Simulation summary

- AgCuCl2 in R3m, at 3 GPa: PBEsol (remark: without LO-TO splitting) maximum zone-center phonon frequency (no LO-TO splitting) 307 cm^-1
- WTeSe, 2D sheet: PBEsol (remark: without LO-TO splitting) maximum zone-center phonon frequency (no LO-TO splitting) 292 cm^-1